Simulation summary

1. Cu4Lu3Si4 [No. 71], axes a < b < c: r²SCAN a-axis length 4.037 Å, b-axis length 6.449 Å, c-axis length 13.357 Å
2. gas-phase dissociative ionization e⁻ + AuMe(PF3) → AuMe + PF3⁺ + 2 e⁻: B2GP-PLYP-D3(BJ)//ωB97X-D3(BJ) (remark: not checked against measurements) thermochemical threshold Eth(0 K) 12.75 eV
3. slab model of the orthorhombic Pca21 Hf0.5Zr0.5O2 (100) surface (free-standing, 3 cation layers), polar axis c, Hf and Zr in alternate planes, bare, faces named by its polarization as cut: r2SCAN on r2SCAN+rVV10 geometries (remark: not checked against measurements) bulk energy of the parent phase with respect to monoclinic P21/c bulk 54.6 meV per cation
4. third transition state in the aqueous cleavage of the Si-Si bond of Si(OH)3-SiH3 (a cluster model of silicon) by water, 3 further explicit waters, in pure water, associative path; at this point: 3 H transfers: ωB97M-V/SMD//B3LYP-D4 net atomic charge of the silicon centre from intrinsic atomic orbitals 1.94 e, IAO charge on the leaving Si -0.07 e
5. bare Cu(111), reaction SiMe3(NMe2) → SiMe3* + NMe2* (dissociative adsorption), 0.88 nm² cell: rev-vdW-DF2//r2SCAN+rVV10 (remark: r2SCAN+rVV10 missed its lab check on barriers) activation energy from the adsorbed state 1.83 eV, TS energy vs. separated reactants 1.17 eV, reverse activation energy 1.20 eV, overall barrier height, largest energy difference between any state and a later, higher one 1.83 eV
6. Si-O bond-breaking step in wet etching of low-k OSG (modeled by the Si(OSiH3)2(CH3)-OSiH3 cluster) by H3PO4 plus H3O⁺ in water, 3 further explicit waters, etchant at 1 mol/L, its parts already together, direct path with no adduct: PBE0-D3(BJ)/SMD//B3LYP-D4 (remark: this method missed its lab check) Δ‡G at 25 °C (greatest increase from the reactants or any preceding local minimum) 71.5 kJ/mol, base-10 logarithm of the per-bond Eyring rate in s⁻¹ at 25 °C and a pre-associated etchant concentration of 1 mol L⁻¹ 0.3
7. reaction CF3CH2OCF2CHF2(g) + e⁻ → CHF2CFOCH2CF3(g) + F⁻(g), parent molecule: 1,1,2,2-tetrafluoroethyl 2,2,2-trifluoroethyl ether: PBE0-D3(BJ)//ωB97X-D3(BJ) (remark: not checked against measurements) thermochemical threshold Eth(0 K) 1.84 eV
8. the gas-phase dissociation AlClBr2⁺ → AlClBr⁺ + Br: ωB97M-V//ωB97X-D3(BJ) (remark: not checked against measurements) energy of dissociation at 0 K 1.28 eV
9. wurtzite CdSe, Ti at the Cd position: HSE06 (remark: this method missed its lab check on levels) zero-phonon line for electron capture in charge state +2 1.14 eV, lattice relaxation energy for electron capture by the +2 charge state 0.39 eV, average vibrational quantum for electron capture by a centre of charge +2 25 meV, Huang–Rhys factor (lower bound) for electron capture in the +2 charge state 15.8, classical energy barrier to non-radiative electron capture by the defect in charge state +2 0.36 eV, PL band maximum ħω_max for radiative capture of a CBM electron in charge state +2 0.75 eV
10. C54 TiSi2 with As substituted on Si sites at the (101) twin boundary, most stable site, one solute atom per 0.80 nm², with a the shortest axis and c the longest: r²SCAN shortest As–Ti interatomic distance involving the solute 2.52 Å, shortest As–Si interatomic distance involving the solute 2.59 Å, QTAIM charge of the As solute -1.00 e, volume of the Voronoi polyhedron around the As solute 14.2 Å3
11. α-Al2O3, interstitial P diffusion, path: the lowest for long-range travel, charge -1: r²SCAN (remark: a rival form or path lies close; not checked against measurements) migration volume ΔVm = ∂Em/∂P 6.2 Å3, ∂Em/∂ε_biax in the (001) plane, tensile strain positive 54 meV/%, min. dE_m/dε over orientations (uniaxial stress ∥ [100], tensile ε > 0) -18 meV/%, largest (most positive) strain coefficient of the migration energy among orientations, under uniaxial tension along [100] 54 meV/%
12. AlI2 adsorbed on Al/Ni-terminated NiAl(110): optB88-vdW//rev-vdW-DF2 (remark: the same calculation in rev-vdW-DF2 missed its lab check; some starts fell apart, so it may be short-lived) energy of formation from Al(s), HI(g) and H2(g) -3.60 eV
13. reaction RuF5(gas) + 5/2 CH3CH(CH3)OH(gas) ⟶ Ru(solid) + 5/2 CH3C(CH3)O(gas) + 5 HF(gas): RPBE//rev-vdW-DF2 (remark: this method missed its lab check, putting depositions too far uphill) reaction energy without zero-point or thermal corrections -2.69 eV, Gibbs free energy of reaction at 200 °C and 1 bar partial pressure of each gas -5.71 eV, Gibbs free energy of reaction at 300 °C and 1 bar partial pressure of each gas -6.28 eV, Gibbs free energy of reaction at 400 °C and 1 bar partial pressure of each gas -6.85 eV
14. substitutional Mo on one Al site 2.8 Å below the Al-terminated RuAl(100) surface: r2SCAN+rVV10 on rescaled rev-vdW-DF2 geometries (remark: the same calculation in rev-vdW-DF2 missed its lab check on pure metals) substitution energy E_sub (Mo on the Al site, elemental solid reference states) 0.86 eV, impurity segregation energy, E(this site) − E(same site type 5.8 Å deep) 0.31 eV
15. wurtzite GaN with 4.17% Mg and 2.08% Ta on the cation sublattice, stress-free, one quasi-random Ga45Mg2TaN48 cell: r²SCAN (remark: not checked against measurements) electromechanical coupling factor kt² 1.7 %
16. amorphous In-Zn-O with In:Zn = 1:1, O atom (neighbours Zn at 1.85 Å (which has 4 O), In at 2.13 Å (6 O), In at 2.19 Å (6 O); 3.82 Å from the defect) at an O vacancy (charge 0; the missing O was bonded to 4 In; nearest metals In at 1.7 Å, In at 2.2 Å, In at 2.3 Å, In at 2.6 Å and Zn at 3.1 Å): r²SCAN (remark: not checked against measurements; a learned potential made the glass; includes a lasting rearrangement of the glass; with the core hole its sign may differ) initial-state O 1s core-level binding energy shift relative to the O average in the defect-free film -0.49 eV, initial-state O 1s core-level binding energy shift relative to the same atom in the defect-free structure -0.55 eV